beta-Si<sub>3</sub>N<sub>4</sub>, B<sub>Si</sub>-O<sub>N</sub> complex, at the N site with 3 Si neighbors (average distance 1.74 Å), spin moment 1 μB in the -1 charge state and 0 μB in the -2 charge state, with the -1 charge state in a metastable structure by DD-r²SCAN (remark: one charge is never the lowest (negative U); the pair isn't bound at some charges; such barriers missed their lab check, and real ones can be far lower) → height of the crossing point above the initial-state minimum in the configuration coordinate diagram, electron capture at q = -1 0.03 eV, Marcus electron-capture barrier, q = -1 0.02 eV, hole capture barrier from Marcus theory (initial charge state -2) 1.25 eV
gas-phase ligand exchange between AlH(CH<sub>3</sub>)<sub>2</sub> and SnCl<sub>4</sub> to form AlH(CH<sub>3</sub>)Cl and Sn(CH<sub>3</sub>)Cl<sub>3</sub> by ωB97M-V//ωB97X-D3(BJ) → Eckart tunneling coefficient of the highest-lying transition state at 100 °C 1, Eckart tunneling coefficient of the highest-lying transition state at 200 °C 1, Eckart tunneling coefficient of the highest-lying transition state at 300 °C 1, Eckart tunneling coefficient of the highest-lying transition state at 400 °C 1
amorphous SiO<sub>2</sub> with an OH coverage of 4.1 nm⁻², etch step (*O)3SiF + HF(g) + HF(g) → (*O)2SiF2 + *OH + HF(g) (HF breaking the Si-O back bond, with a second HF as the proton's relay), Si site with initial d(Si–F) = 1.59 Å and d(Si–O) = 1.60, 1.62, 1.63 Å, 1.45 nm² supercell by ωB97M-V//r²SCAN+rVV10 (remark: not checked against measurements; one patch of a glass that a learned potential made; one site of one small amorphous model; the reference surface relaxed to a lower form; the surface is metastable, as it has a lower form) → E<sub>coads</sub> of both molecules before reaction (negative if bound) -1.07 eV, energy of the separated products relative to the separated reactants -1.08 eV, energy of the separated products relative to the separated reactants, at the most favourable site found -1.61 eV, reaction energy with products still adsorbed, relative to the separated reactants -1.47 eV
SiH<sub>3</sub>Cl on N(CH<sub>3</sub>)<sub>2</sub>-covered, Si-terminated TaSi<sub>2</sub>(10-12) (N(CH<sub>3</sub>)<sub>2</sub> coverage 3.9 nm⁻²), in-plane cell area 1.53 nm² by rev-vdW-DF2 (remark: a pose with a barely broken bond is lower; an adsorbed state may be short-lived) → Si–H bond length in the adsorbate 1.49 angstrom, Si–Cl bond length in the adsorbate 2.08 angstrom